First-principles data

InGaZnO4 in the amorphous phase, interstitial H (charge 0; as H on metal; nearest metals Zn at 1.8 Å, Zn at 2.4 Å, Ga at 2.4 Å, In at 2.5 Å and In at 2.9 Å); r²SCAN (remark: not checked against measurements; a learned potential made the glass; this form is never the stable one in HSE06); rms EPR linewidth ΔB_rms (whole pattern, In, Ga and H hyperfine structure): 19.8 mT; standard deviation of the complete electron paramagnetic resonance line shape from hyperfine coupling to all indium, gallium and hydrogen nuclei but the single largest contributor: 10.8 mT; spin PR (fraction of the ~170-atom supercell): 0.039